When Ba2La3P3H4 [I4/mmm] is calculated with derived from G0W0 from r2SCAN, the theoretical electronic energy gap Eg in the G0W0 approximation is 0.32 eV.